Simulation summary

Hf adatom on free-standing single-layer hexagonal BN with a four-atom vacancy (one N plus its three nearest neighbours) and 6 O-substituted rim atoms | HSE06+rVV10 on r2SCAN+rVV10 geometries (remark: not checked against measurements; assumes that the spin changes freely) | out-of-plane migration barrier through the layer from the landing site 0.48 eV
bare Ir(111), ordered monolayer of the sulfonic acid C4H10O3S (R-SO3H → RSO3* + ½ H2, R = butyl), 4.49 molecules per nm², 2 per cell | rev-vdW-DF2 (remark: not checked against measurements; a thicker slab probably binds a little more strongly) | grafting energy per molecule from the vapour onto the ungrafted surface (favourable when negative) -1.18 eV | monolayer formation energy per unit area from the uncoated surface and the gas (negative if favourable) -5.3 eV/nm²
bare molybdenum (110) substrate, band of the umbrella of CH3 bonded to C (mixed with the C-C stretch of CH2 bonded to C and Ru; scissor of CH2 bonded to C and Ru; the lower in wavenumber of 2 such; one mode per cell) at the reacting site after the step Ru(dmbd)(CO)3 → Ru(dmbd)(CO)2* + CO* (dmbd = 2,3-dimethylbutadiene), lateral cell size 1.1 nm² | rev-vdW-DF2 (remark: not checked against measurements; the product may have lower forms) | surface-normal component of the infrared intensity per cell 0.0 km/mol
tetragonal silica (P42/mnm), rutile structure, uniaxial tensile stress along [001] | r2SCAN (remark: past the first instability in r2SCAN) | length of the most stretched Si–O bond at 17.5% tensile strain 1.939 angstrom | length of the most stretched Si–O bond at 20% tensile strain 1.967 angstrom | length of the most stretched Si–O bond at 22.5% tensile strain 1.995 angstrom | length of the most stretched Si–O bond at 25% tensile strain 2.024 angstrom | length of the most stretched Si–O bond at 27.5% tensile strain 2.054 angstrom | length of the most stretched Si–O bond at 30% tensile strain 2.084 angstrom
sphalerite (zinc sulfide), In at an interstitial site, in the lowest-lying minimum on its diffusion path | PBEsol (remark: a rival form or path lies close; not checked against measurements) | relaxation volume in charge state +1 with the Fermi level at the valence band maximum 32.1 Å³ | Ω_rel for q = +1 with EF at the conduction-band minimum 40.8 Å³
C dangling bond (backed by three Si) with added OH near the interface of Al2O3 on 4H-SiC(0001), 1.1 Å inside 4H-SiC from interface 2, Al2O3/4H-SiC on the (000-1) C face | HSE06 (remark: one site in one model; one charge is only metastable; a lower structure may be missing; the passivant also bonds to other atoms; the passivant doesn't stay bonded at the defect; the defect moves or rebonds away from this site; its depth differs with its charge; this method missed its lab check) | thermodynamic charge-state transition energy (+2/+1) measured from the valence band top of 4H-SiC -0.24 eV
W(110) with 0.9 I per nm² on its terrace, etch step *W + *I → WI(g) (the W is an adatom, and takes I from the terrace), 1.13 nm² cell | transition-state theory on RPBE//r2SCAN+rVV10 (remark: not checked against measurements; a higher saddle may lie on the way; the products lie above the transition state; the saddle may be that of another motion) | log10 k for crossing the barrier at 25 °C (k in s⁻¹) 5.5 | log10 k for crossing the barrier at 250 °C (k in s⁻¹) 8.5 | log10 k for crossing the barrier at 600 °C (k in s⁻¹) 10.0
bare Nb(110), ordered monolayer of the carboxylic acid C19H38O2 (R-COOH → RCOO* + ½ H2, R = octadecyl), 3.72 molecules per nm², 2 per cell | rev-vdW-DF2 (remark: this kind of calculation missed its lab check; a carboxylate has bent over, and binds through its carbon too) | SAM thickness (uncoated surface's top atom to molecules' top atom, H atoms excluded) 17.0 angstrom